crystal & case & functional & remark & molecular E$_{ads}$, negative for exothermic adsorption [eV] \\
\hline
amorphous HfO2 with 6.7 OH per nm² & 1-octanethiol adsorbed, 2.39 nm² cell & ωB97M-V//r²SCAN+rVV10 & not checked against measurements; one patch of a glass that a learned potential made & -1.65 \\